Simulation summary

Q: What does r2SCAN+U+rVV10 give for Tl₂VCl₃F [Immm]?
A: The hole mass along the b-axis is 22 mₑ and the a-axis hole mass mh,a is 34 mₑ.